With DFT (r2SCAN), we obtain for a (110)-oriented surface of Co<sub>5</sub>Si (P4/mmm) (9.1 Å thick) a work function of 4.6 eV. With WC, we obtain for the (010) surface of HfTa2C2 (Immm) (8.6 Å film) a work function of 3.4 eV. With rev-vdW-DF2, we obtain for a (111)-oriented surface of MoZn<sub>3</sub> (Pm-3m) (4.4 Å thick) a work function of 4.6 eV. With r2SCAN+rVV10, we obtain for a (100)-oriented surface of Ni<sub>3</sub>Al<sub>2</sub> (Fdd2) (8.4 Å thick) a work function of 4.9 eV. With hybrid DFT (HSE06), we obtain for a (110)-oriented surface of Zr<sub>2</sub>TaFe (P4mm) (8.8 Å thick) (remark: doubtful) a work function of 4.0 eV. With optB86b-vdW, we obtain for a thin (110)-oriented layer of ThIrBi (thickness ≈ 7 Å) a work function of 3.8 eV. With r2SCAN+D3(BJ)-ATM, we obtain for a (100)-oriented surface of Ag<sub>2</sub>CuInS<sub>4</sub> (I-4) (8.4 Å thick) a work function of 5.4 eV. Calculations on a (110)-oriented surface of MgNi<sub>2</sub>Ga (P4/mmm) (6.2 Å thick) with DFT (r2SCAN) yield a work function of 4.5 eV. With DFT (r2SCAN), we obtain for a neutral Se vacancy defect (next to 2 Ti and 1 Zr) in a sheet of ZrTi<sub>3</sub>Se<sub>8</sub> (36-atom supercell) a work function of 5.2 eV. With DFT (r2SCAN), we obtain for a (100)-oriented surface of MgTiIrPt (I-4m2) (6.2 Å thick) a work function of 4.4 eV. With DFT-PBEsol, we obtain for a (010)-oriented surface of NbW (Amm2) (11.2 Å thick) a work function of 4.0 eV. Calculations on the (100) surface of Ta4Mn (I4/m) (10.8 Å film) with DFT-PBEsol yield a work function of 4.0 eV. Calculations on a (110)-oriented surface of Ag<sub>4</sub>Cu (C2/c) (8.7 Å thick) with vdW-DF yield a work function of 4.1 eV. With EV93, we obtain for a thin (100)-oriented layer of IrNi<sub>3</sub>B<sub>2</sub> (approximately 11 Å thick, {111} in cubic notation, with cobalt replacing the outermost iridium) a work function of 4.0 eV. With r2SCAN+SOC, we obtain for the (010) surface of Zr3MoC2N2 (Cm) (4.8 Å film) a work function of 3.2 eV. With rMS-RPBEl, we obtain for the (110) surface of LiCu2Si (Fm-3m) (8.0 Å film) a work function of 3.8 eV.